crystal & space group & case & functional & remark & EA [eV] & experimental value \\
\hline
LaInO3 & P21/m & (010) surface, 8.2 Å film & HISS+SOC & - & 1.94 & - \\
HfTi$_{2}$SiO$_{8}$ & Imm2, orthorhombic & (010) facet, 9.7 Å slab & r²SCAN & - & 5.68 & - \\
Bi2Sb4STe8 & Cm & sheet, 1 layer & LDA & - & 4.70 & - \\
AlB2PAs2 & Imm2 & (100) surface, 7.0 Å film & PBEsol & - & 4.92 & - \\
stannite CuZn$_{2}$InS$_{4}$ & - & (100) facet, 10.8 Å slab & r²SCAN & - & 3.55 & - \\
marrite (AgPbAsS$_{3}$) & - & (001) facet, 10.8 Å slab & vdW-DF-C09 & - & 3.75 & - \\
In3Al2PAs4 & Imm2 & (100) surface, 6.2 Å film & PBEsol & - & 4.86 & - \\
FrCuO$_{2}$ & Cmcm, orthorhombic & (100) facet, 5.5 Å slab & HSE06 & - & 1.14 & - \\
GaVO$_{4}$ & Cmcm, orthorhombic & (110) facet, 4.6 Å slab & SOGGA & - & 5.86 & - \\
Ga6Te2Se3S & Cm & sheet, 2 layers & LDA & doubtful & 4.39 & - \\
Ruddlesden-Popper Ba2ZrO4 & I4/mmm & (100) surface, 6.3 Å film & r²SCAN+D3(BJ)-ATM & - & 0.95 & - \\
SiO2 & P21/c & (001) surface, 12.3 Å film & MS0 & - & 2.19 & SiO2 (amorphous): electron affinity 0.9 eV (300 K, approximate) \\
Cd$_{5}$S$_{2}$Se$_{2}$Te & Cm, monoclinic & (010) facet, 6.4 Å slab & HISS & - & 3.68 & - \\
LiMgBN$_{2}$ & I$\bar{4}$m2, tetragonal & (100) facet, 7.6 Å slab & rMS-RPBEl & - & 1.74 & - \\
InAl$_{4}$PAs$_{4}$ & Cm, monoclinic & (010) facet, 4.0 Å slab & PBEsol & - & 3.77 & - \\
BaCuBi & I41md & (110) surface, 8.3 Å film & r²SCAN+SOC & - & 3.01 & - \\
TlCO2H & - & thin (001)-oriented layer, approximately 9 Å thick & MS0 & - & 3.14 & - \\
Ba$_{2}$CdZnO$_{2}$S$_{2}$ & P3m1, trigonal & (11$\bar{2}$0) facet, 6.1 Å slab & PBEsol & - & 2.36 & - \\
ZrSn2S4Se2 & C2/m & sheet, 1 layer & r²SCAN+rVV10 & - & 5.61 & - \\
GaAl$_{4}$As$_{2}$Sb$_{3}$ & I$\bar{4}$m2, tetragonal & (100) facet, 4.2 Å slab & PBEsol & - & 3.96 & - \\
half-Heusler ZrIrAs & F$\bar{4}$3m, cubic & (110) facet, 17.2 Å slab & HSE06 & - & 3.64 & - \\
SnHgTl2Te4(100) surface & I-42m, No. 121 & film thickness 16.8 Å & HSE06 & - & 4.43 & - \\
RbNaTlBi & R3m & (11-20) surface, 5.3 Å film & LDA & - & 1.60 & - \\
Cu$_{2}$GaAsSe$_{4}$ & I$\bar{4}$2m, tetragonal & (100) facet, 5.7 Å slab & N12-SX & - & 5.66 & - \\
BaScCuSe$_{3}$ & P2$_{1}$/m, monoclinic & (010) facet, 4.0 Å slab & r²SCAN & - & 2.82 & - \\
Ca$_{2}$BN$_{2}$F & Pnma, orthorhombic & (001) facet, 9.9 Å slab & WC & - & 1.53 & - \\
BaTeI & Immm & (010) surface, 6.5 Å film & HSE06 & - & 2.76 & - \\
MgSc$_{2}$SnO$_{6}$ & - & slab model of the (10$\bar{1}$0) surface, ~9 Å thick, indexed on the ordered crystal's axes & SOGGA & - & 3.95 & - \\
Ba$_{2}$CdAsBi & Cmc2$_{1}$, orthorhombic & (100) facet, 4.7 Å slab & HSE06 & - & 1.46 & - \\
CdHgTe2 & I-42d & (110) surface, 9.2 Å film & r²SCAN & - & 4.02 & - \\
CdHgS$_{2}$ & I$\bar{4}$2d, tetragonal & (110) facet, 8.3 Å slab & HISS & - & 4.24 & - \\
ScMoO$_{4}$F & C2/m, monoclinic & (001) facet, 14.8 Å slab & HISS & - & 4.77 & - \\